DFT results

| Formula | Space group | System | Functional | Remark | Result |
|---|---|---|---|---|---|
| LaCoGe$_{3}$ | I4mm, No. 107 | r2SCAN lattice parameters and atomic positions | LAK | - | ballistic conductance per unit area across the (001) plane 0.374 ×10¹⁵ S/m²; ballistic conductance per unit area across the (100) plane 0.333 ×10¹⁵ S/m²; ballistic conductance per unit area across the (110) plane 0.336 ×10¹⁵ S/m²; ballistic conductance per unit area across the (101) plane 0.357 ×10¹⁵ S/m²; ballistic conductance per unit area across the (111) plane 0.345 ×10¹⁵ S/m² |
| LaCl$_{3}$(s) | P63/m | etch reaction LaCl3(s) + CH3COOH(g) → LaCl2(CH3COO)(g) + HCl(g) | HSE06-D3(BJ)//r²SCAN+rVV10 | only r2SCAN+rVV10 has a lab check's verdict | energy of the overall reaction per atom removed 3.38 eV |